Computed values

Q: What does LDA give for a sheet of 3R-MoSSe (R3m) (1 layer) (remark: doubtful)?
A: The electron affinity (EA) is 4.4 eV.

Task: estimate the HSE06@PBE result for a (010)-oriented AlIn₂P₃ surface (Imm2) (12.2 Å thin film).
Answer: electron affinity (EA) 3.8 eV

Task: estimate the GGA-PBEsol result for a neutral selenium antisite on the platinum site in a sheet of platinum diselenide (PtSe₂) (simulation box of 36 atoms).
Answer: electron affinity (EA) 4.5 eV

Q: What does RPBE+D3 give for an isolated sheet of BiSbTe₃ (R3m) (thickness of 2 layers) (remark: doubtful)?
A: The electron affinity (EA) is 4.0 eV.

Q: What does HSE give for the (11-20) surface of ZrSiC2 (R3m) (8.2 Å film)?
A: The electron affinity (EA) is 2.6 eV.

Q: What does PW91 give for the (110) surface of zinc-blende GaAs (F-43m) (18.1 Å film)?
A: The electron affinity (EA) is 3.9 eV.
As measured, it has an electron affinity of 4.07 eV (single crystal, (110) face, photoelectric threshold minus gap).

Q: What does rev-vdW-DF2 give for an isolated sheet of ordered CrCl₁.₅Br₁.₅ (R3) (thickness of 2 layers) (remark: doubtful)?
A: The electron affinity (EA) is 4.8 eV.

Task: estimate the LDA result for a sheet of SnGeS2Se2 (C2/m) (1 layer).
Answer: electron affinity (EA) 5.7 eV